Relaxed structures from a DFT study of Ta on Si's site at the perfect screw dislocation in SiC (F-43m)

They can include metastable forms and reference structures, such as a clean host or a free molecule. Learned potentials proposed many of the starting structures, and made any amorphous part.

The defect in the dipole's cell (C288Si287Ta, net moment 1 μB), relaxed in r2SCAN:
576
Lattice="16.3671 -15.1168 1.5399 15.8743 15.1168 -1.5401 0 0 12.3218" pbc="T T T"
Si 23.151 7.878 -0.738
C 10.641 7.188 -0.573
C 21.36 7.277 -0.586
Si 10.643 5.304 -0.522
Si 12.424 7.826 -0.467
Si 19.551 10.426 -0.457
C 14.237 4.705 -0.384
C 19.583 4.758 -0.438
Si 16.011 5.355 -0.379
C 16.002 7.242 -0.411
Si 17.78 7.89 -0.438
C 12.422 9.709 -0.439
C 17.771 9.779 -0.397
Si 14.195 10.363 -0.366
Si 14.264 2.82 -0.275
C 14.175 12.249 -0.254
Si 15.937 12.909 -0.221
C 10.923 -0.391 0.048
Si 31.34 0.304 0.021
C 15.881 14.795 -0.024
Si 4.422 0.37 0.07
C 19.77 -2.812 0.304
Si 10.877 -2.279 0.297
C 4.374 2.249 0.3
Si 21.545 -2.167 0.357
Si 27.688 2.814 0.359
C 9.128 -2.987 0.527
C 25.879 2.307 0.55
Si 6.147 2.869 0.504
Si 9.094 -4.814 0.607
C 6.143 4.755 0.582
C 23.401 -5.344 0.658
Si 24.058 5.368 0.724
C 7.283 -5.356 0.848
Si 7.938 5.34 0.813
C 7.943 7.229 0.766
C 24.062 7.249 0.753
Si 25.186 -4.735 0.89
C 22.26 4.788 0.929
Si 9.737 7.831 0.919
C 25.167 -2.789 0.956
Si 22.254 2.926 1.001
Si 20.463 7.909 0.991
C 20.46 9.8 1.038
Si 5.422 -2.135 1.148
C 8.271 -0.46 1.123
C 9.805 2.144 1.074
C 11.553 4.683 1.063
Si 13.333 5.324 1.13
Si 18.686 5.382 1.111
C 13.324 7.209 1.091
C 18.681 7.27 1.085
Si 15.102 7.858 1.129
Si 11.523 10.338 1.085
C 3.65 -2.799 1.204
Si 26.966 -2.259 1.208
C 20.493 2.251 1.211
Si 11.576 2.795 1.175
C 16.91 4.735 1.171
C 15.092 9.745 1.166
Si 16.866 10.396 1.17
C 15.165 2.192 1.302
Si 16.931 2.848 1.277
C 16.839 12.283 1.284
Si 20.492 0.361 1.445
C 18.756 -0.292 1.529
Si 9.948 0.267 1.462
Si 15.226 0.307 1.506
C 13.474 -0.35 1.554
C 26.925 -0.388 1.576
C 5.318 -0.255 1.579
Si 1.753 0.339 1.552
Si 28.687 0.296 1.57
Si 13.52 -2.235 1.747
C 15.409 -12.923 1.757
Si 17.176 -12.267 1.777
C 17.085 -2.832 1.764
Si 18.851 -2.176 1.777
C 28.609 2.177 1.833
Si 3.475 2.876 1.843
C 17.155 -10.38 1.882
Si 13.583 -9.779 1.926
Si 18.931 -9.734 1.942
Si 15.349 -7.252 1.922
C 15.338 -5.366 1.883
Si 17.113 -4.719 1.88
C 11.755 -2.885 1.853
C 11.806 -10.41 1.999
C 13.572 -7.894 1.961
C 18.927 -7.846 1.966
C 20.708 -5.317 2.011
Si 11.765 -4.768 1.961
C 22.51 -2.791 2.04
Si 8.181 -2.246 2.013
Si 9.985 -7.276 2.132
Si 20.71 -7.207 2.061
C 9.986 -5.399 2.127
Si 22.5 -4.694 2.138
Si 6.998 0.446 2.107
C 7.053 2.309 2.097
Si 24.967 2.875 2.161
C 24.968 4.748 2.211
Si 23.154 7.89 2.347
C 8.859 4.697 2.426
C 26.106 -5.403 2.453
Si 6.377 -4.691 2.45
C 6.385 -2.79 2.543
Si 23.125 0.461 2.494
C 23.173 2.319 2.5
Si 8.859 2.805 2.493
Si 21.362 5.399 2.509
C 10.637 7.205 2.506
C 21.362 7.282 2.499
Si 24.306 -2.237 2.558
C 19.583 4.762 2.644
Si 10.645 5.315 2.557
Si 12.423 7.832 2.612
Si 17.779 7.888 2.642
C 12.416 9.718 2.64
Si 19.549 10.421 2.624
C 27.884 -2.896 2.733
Si 19.594 2.877 2.749
C 14.233 4.7 2.695
Si 16.009 5.352 2.702
C 16.001 7.239 2.669
C 17.77 9.775 2.683
Si 14.192 10.366 2.714
Si 2.729 -2.175 2.81
Si 29.647 -2.235 2.843
C 12.481 2.159 2.779
C 17.83 2.226 2.838
Si 14.256 2.813 2.806
C 14.169 12.254 2.827
Si 15.934 12.911 2.863
C 21.446 -0.253 3.006
Si 12.535 0.279 3.043
Si 17.872 0.339 3.035
C 10.732 -0.374 3.134
C 2.631 -0.292 3.06
C 16.126 -0.321 3.073
C 29.614 -0.347 3.052
Si 31.358 0.309 3.091
Si 4.366 0.36 3.143
C 15.876 14.797 3.065
Si 26.076 0.288 3.174
C 18.076 -12.891 3.294
Si 14.507 -12.292 3.335
C 14.421 -2.864 3.302
Si 16.183 -2.206 3.269
C 14.483 -10.405 3.441
Si 16.258 -9.758 3.432
C 18.018 -5.336 3.446
Si 14.441 -4.748 3.415
C 19.773 -2.798 3.383
Si 10.835 -2.249 3.378
Si 21.546 -2.137 3.437
C 4.372 2.251 3.381
Si 27.698 2.807 3.437
C 19.828 -10.357 3.489
C 16.248 -7.871 3.463
Si 12.673 -7.276 3.519
Si 18.027 -7.225 3.49
C 12.668 -5.394 3.487
Si 19.799 -4.691 3.506
C 24.398 -0.452 3.466
Si 10.893 -9.787 3.588
Si 21.608 -9.726 3.627
C 10.891 -7.909 3.628
C 21.608 -7.845 3.634
C 9.046 -2.815 3.603
C 25.921 2.166 3.556
Si 6.136 2.923 3.595
C 23.407 -5.363 3.74
Si 9.065 -4.737 3.685
C 6.138 4.783 3.669
Si 23.4 -7.247 3.791
Si 24.053 5.367 3.803
C 7.944 7.23 3.849
C 24.058 7.249 3.836
C 7.278 -5.337 3.931
Si 7.941 5.344 3.895
Si 25.217 -4.816 3.974
C 25.251 -2.985 4.043
C 22.261 4.764 4.016
Si 9.738 7.826 4.018
Si 22.262 2.877 4.09
C 11.547 4.672 4.143
Si 20.459 7.908 4.074
C 20.453 9.793 4.121
Si 5.423 -2.156 4.226
C 9.785 2.117 4.176
Si 13.33 5.318 4.209
Si 18.683 5.382 4.192
C 13.323 7.205 4.168
C 18.678 7.268 4.166
Si 15.101 7.856 4.208
C 15.093 9.744 4.243
Si 11.52 10.333 4.175
Si 16.868 10.397 4.249
C 3.65 -2.809 4.283
Si 27.002 -2.278 4.287
C 20.491 2.25 4.291
Si 11.566 2.779 4.262
C 16.908 4.735 4.251
C 15.164 2.192 4.38
Si 16.93 2.849 4.357
C 16.843 12.284 4.363
Si 20.537 0.369 4.513
C 13.471 -0.354 4.603
C 27.048 -0.388 4.57
C 5.26 -0.29 4.636
C 18.777 -0.286 4.602
Si 1.754 0.339 4.646
Si 15.221 0.305 4.568
Si 28.745 0.281 4.642
Si 6.979 0.418 4.623
Si 9.901 0.242 4.72
C 15.415 -12.92 4.836
C 17.086 -2.83 4.846
Si 13.515 -2.238 4.815
Si 17.18 -12.266 4.856
C 11.751 -2.892 4.911
Si 18.853 -2.17 4.858
C 28.621 2.166 4.907
Si 3.474 2.875 4.927
C 17.157 -10.38 4.963
Si 13.58 -9.785 5.008
Si 18.932 -9.735 5.022
C 13.57 -7.898 5.043
C 18.925 -7.85 5.047
Si 15.349 -7.254 5.004
C 15.338 -5.367 4.966
Si 11.763 -4.774 5.03
Si 17.114 -4.718 4.961
C 11.799 -10.423 5.081
Si 20.707 -7.216 5.14
C 20.7 -5.329 5.089
C 22.488 -2.824 5.096
C 24.38 -0.468 5.141
Si 9.981 -7.279 5.196
C 9.982 -5.401 5.178
Si 22.488 -4.713 5.209
C 7.042 2.24 5.155
Si 24.957 2.808 5.21
Si 8.174 -2.298 5.271
C 24.966 4.703 5.268
Si 23.151 7.879 5.428
Si 6.366 -4.705 5.541
Si 24.295 -2.303 5.463
C 8.849 4.688 5.505
C 26.105 -5.412 5.564
C 6.366 -2.818 5.647
C 8.264 -0.469 5.609
C 23.158 2.25 5.596
Si 8.839 2.796 5.572
Si 10.643 5.302 5.638
Si 21.358 5.399 5.581
C 10.641 7.184 5.586
C 21.359 7.279 5.577
C 19.58 4.76 5.724
C 16.001 7.242 5.75
Si 12.424 7.822 5.691
Si 17.779 7.89 5.723
C 12.423 9.703 5.716
Si 19.55 10.426 5.705
C 27.877 -2.901 5.829
Si 19.593 2.874 5.827
C 14.236 4.705 5.776
Si 16.011 5.355 5.783
C 17.771 9.778 5.765
Si 14.194 10.36 5.793
Si 2.734 -2.17 5.89
Si 29.64 -2.242 5.934
C 12.499 2.163 5.86
C 17.826 2.224 5.918
Si 14.263 2.819 5.886
C 14.176 12.245 5.906
Si 15.937 12.907 5.941
Si 26.022 0.241 6.044
C 2.663 -0.287 6.146
C 16.111 -0.321 6.15
C 21.367 -0.297 6.099
Si 12.617 0.278 6.122
Si 17.866 0.338 6.105
Si 23.084 0.424 6.111
C 15.883 14.793 6.139
C 10.923 -0.391 6.21
C 29.6 -0.357 6.154
Si 31.347 0.305 6.186
Si 4.423 0.369 6.232
Si 16.175 -2.207 6.347
C 18.075 -12.891 6.377
Si 14.511 -12.294 6.414
C 14.41 -2.861 6.382
C 14.483 -10.408 6.521
Si 16.257 -9.761 6.513
C 16.247 -7.874 6.543
C 18.014 -5.343 6.527
Si 14.434 -4.748 6.495
C 19.766 -2.814 6.463
Si 10.877 -2.279 6.459
Si 21.538 -2.164 6.513
C 4.373 2.248 6.461
Si 27.684 2.78 6.505
C 19.828 -10.357 6.572
Si 12.665 -7.279 6.6
Si 18.024 -7.229 6.57
C 12.657 -5.392 6.568
Si 19.793 -4.701 6.585
C 25.9 2.116 6.607
Si 10.885 -9.799 6.665
Si 21.607 -9.721 6.718
C 10.88 -7.908 6.707
C 21.607 -7.84 6.719
C 9.127 -2.987 6.689
Si 6.146 2.867 6.665
C 6.142 4.752 6.743
C 23.4 -5.353 6.818
Si 9.094 -4.814 6.769
Si 23.401 -7.243 6.873
Si 24.062 5.347 6.876
C 7.941 7.222 6.927
C 24.063 7.235 6.914
C 7.282 -5.355 7.013
Si 7.937 5.336 6.974
Si 25.187 -4.754 7.055
C 25.17 -2.835 7.118
C 22.258 4.787 7.089
Si 9.736 7.82 7.081
C 9.805 2.144 7.235
Si 22.256 2.927 7.159
C 11.552 4.682 7.225
C 18.679 7.27 7.247
Si 20.462 7.909 7.153
C 20.459 9.8 7.2
Si 11.521 10.323 7.238
Si 5.421 -2.134 7.31
C 8.27 -0.459 7.284
Si 11.576 2.794 7.337
C 16.909 4.735 7.333
Si 13.332 5.323 7.291
Si 18.685 5.382 7.272
C 13.323 7.209 7.252
Si 15.101 7.857 7.29
C 15.091 9.743 7.327
Si 16.865 10.395 7.331
C 3.65 -2.799 7.366
Si 26.96 -2.265 7.36
C 20.492 2.248 7.37
Si 16.93 2.848 7.439
C 16.837 12.281 7.446
C 15.165 2.192 7.464
C 26.863 -0.388 7.607
Si 9.948 0.267 7.623
Si 20.478 0.354 7.598
C 13.473 -0.351 7.716
C 5.318 -0.255 7.741
C 18.745 -0.296 7.687
Si 1.753 0.338 7.715
Si 15.225 0.306 7.668
Si 28.659 0.273 7.712
C 15.41 -12.924 7.919
Si 17.176 -12.268 7.939
C 17.081 -2.836 7.924
Si 13.519 -2.236 7.908
Si 18.845 -2.18 7.937
C 17.153 -10.381 8.044
C 15.334 -5.372 8.044
Si 17.109 -4.723 8.04
C 11.755 -2.888 8.015
C 28.597 2.157 7.988
Si 3.473 2.873 8.005
Si 13.573 -9.795 8.086
Si 18.929 -9.736 8.103
C 13.565 -7.907 8.122
C 18.923 -7.85 8.127
Si 15.344 -7.259 8.083
Si 11.764 -4.772 8.122
C 11.79 -10.442 8.156
Si 20.706 -7.213 8.222
C 20.701 -5.325 8.171
C 22.495 -2.809 8.189
Si 8.18 -2.246 8.175
Si 9.983 -7.284 8.293
C 9.985 -5.405 8.289
Si 22.491 -4.707 8.294
Si 6.998 0.445 8.269
C 7.053 2.309 8.259
Si 24.976 2.792 8.299
C 24.979 4.689 8.347
Si 23.154 7.885 8.503
C 26.105 -5.421 8.614
Si 6.376 -4.69 8.612
Si 23.097 0.442 8.576
C 8.858 4.696 8.588
C 6.385 -2.79 8.706
Si 24.289 -2.276 8.683
C 23.17 2.304 8.657
Si 8.859 2.804 8.654
Si 10.645 5.313 8.72
Si 21.361 5.397 8.668
C 10.637 7.202 8.67
C 21.362 7.28 8.66
C 19.583 4.76 8.805
C 16 7.239 8.83
Si 12.421 7.831 8.774
Si 17.778 7.888 8.803
C 12.414 9.715 8.801
C 17.769 9.775 8.844
Si 19.548 10.42 8.785
C 27.882 -2.921 8.875
C 12.481 2.159 8.94
Si 19.596 2.874 8.908
C 14.232 4.7 8.857
Si 16.009 5.352 8.863
Si 14.189 10.364 8.875
Si 2.728 -2.176 8.972
Si 29.638 -2.246 9
C 17.831 2.224 8.999
Si 14.256 2.813 8.968
C 14.164 12.252 8.988
Si 15.93 12.909 9.023
C 29.595 -0.358 9.2
C 2.631 -0.294 9.222
C 16.127 -0.323 9.236
C 21.432 -0.263 9.158
Si 12.535 0.278 9.205
Si 17.872 0.337 9.197
Si 31.345 0.303 9.248
C 15.867 14.795 9.223
C 10.732 -0.375 9.295
Si 26.058 0.22 9.267
Si 4.365 0.36 9.305
Si 16.182 -2.209 9.43
C 18.075 -12.893 9.456
Si 14.498 -12.304 9.494
C 14.42 -2.867 9.463
C 19.766 -2.805 9.541
Si 10.834 -2.251 9.539
C 24.365 -0.501 9.492
C 4.371 2.25 9.542
C 14.474 -10.415 9.602
Si 16.252 -9.764 9.593
C 16.243 -7.876 9.624
C 12.665 -5.401 9.648
C 18.013 -5.341 9.607
Si 14.439 -4.752 9.576
Si 21.538 -2.146 9.59
Si 27.692 2.787 9.6
C 19.826 -10.36 9.651
Si 10.892 -9.809 9.745
Si 12.669 -7.285 9.68
Si 18.022 -7.23 9.651
Si 19.793 -4.698 9.666
C 25.919 2.113 9.736
Si 21.606 -9.73 9.788
C 10.888 -7.925 9.787
C 21.604 -7.851 9.795
Si 9.064 -4.739 9.845
C 9.046 -2.817 9.764
Si 6.136 2.923 9.756
C 6.138 4.782 9.831
C 23.397 -5.375 9.898
Si 24.055 5.353 9.947
Si 23.396 -7.255 9.951
C 7.943 7.23 10.011
C 24.061 7.239 9.986
C 7.278 -5.34 10.09
Si 25.208 -4.833 10.13
Si 7.941 5.344 10.057
C 25.233 -3.01 10.185
Si 22.266 2.872 10.243
C 22.264 4.759 10.172
Si 9.736 7.827 10.181
Si 20.459 7.907 10.234
C 9.785 2.117 10.337
C 11.546 4.673 10.305
C 13.322 7.207 10.331
C 18.678 7.267 10.327
C 20.453 9.792 10.282
Si 11.519 10.33 10.339
C 3.65 -2.809 10.444
Si 26.994 -2.331 10.419
Si 5.423 -2.156 10.387
Si 11.566 2.78 10.424
C 16.909 4.734 10.413
Si 13.329 5.319 10.371
Si 18.684 5.381 10.352
Si 15.101 7.857 10.37
C 15.092 9.745 10.405
Si 16.867 10.397 10.41
C 15.165 2.192 10.541
C 20.496 2.246 10.451
Si 16.931 2.848 10.518
C 16.841 12.285 10.523
C 27.047 -0.486 10.641
Si 15.222 0.305 10.731
Si 20.544 0.365 10.67
C 13.472 -0.354 10.764
C 5.259 -0.29 10.797
C 18.783 -0.289 10.767
Si 1.749 0.338 10.805
Si 28.715 0.264 10.797
Si 6.979 0.418 10.785
Si 9.901 0.242 10.881
C 15.407 -12.927 10.996
Si 17.174 -12.271 11.017
C 17.087 -2.832 11.008
Si 13.515 -2.239 10.976
Si 18.854 -2.173 11.019
C 17.152 -10.384 11.123
C 15.336 -5.37 11.127
Si 17.112 -4.72 11.123
C 11.751 -2.893 11.071
C 24.28 -0.509 11.102
C 28.607 2.16 11.073
Si 3.473 2.875 11.088
C 11.793 -10.437 11.243
Si 13.575 -9.793 11.17
Si 18.928 -9.739 11.183
C 13.567 -7.904 11.205
C 18.921 -7.854 11.207
Si 15.346 -7.257 11.165
C 20.693 -5.338 11.249
Si 11.762 -4.775 11.19
Si 20.702 -7.221 11.3
C 9.982 -5.404 11.337
C 22.468 -2.847 11.256
C 7.042 2.24 11.317
Si 9.982 -7.284 11.353
Si 22.479 -4.725 11.369
Si 8.174 -2.298 11.431
Si 24.94 2.852 11.399
C 24.965 4.729 11.427
Si 24.269 -2.302 11.583
C 26.103 -5.41 11.727
Si 6.366 -4.705 11.699
Si 8.839 2.797 11.733
C 8.85 4.69 11.667
Si 21.361 5.397 11.74
C 6.366 -2.818 11.807
C 8.264 -0.469 11.77
C 23.154 2.256 11.759
C 27.872 -2.908 11.993
C 12.5 2.163 12.021
Si 19.596 2.873 11.987
Si 2.733 -2.17 12.05
Si 29.635 -2.244 12.094
C 17.829 2.224 12.078
Si 23.105 0.41 12.207
C 29.589 -0.357 12.314
C 2.661 -0.286 12.305
C 16.115 -0.32 12.312
C 21.383 -0.295 12.275
Si 12.618 0.279 12.282
Si 17.873 0.338 12.268
Ta 25.934 0.308 12.253
C 18.073 -12.892 12.537
C 14.411 -2.86 12.543
Si 16.178 -2.206 12.509
Si 14.503 -12.299 12.575
C 14.48 -10.41 12.683
C 19.828 -10.357 12.732
Si 16.256 -9.762 12.673
C 16.246 -7.875 12.704
Si 18.024 -7.229 12.731
C 12.659 -5.39 12.728
C 18.015 -5.342 12.688
Si 14.436 -4.746 12.657
Si 19.795 -4.7 12.746
Si 10.893 -9.79 12.827
Si 12.668 -7.275 12.761
Si 21.607 -9.72 12.879
C 10.881 -7.902 12.867
C 21.608 -7.838 12.88
Si 23.403 -7.238 13.035
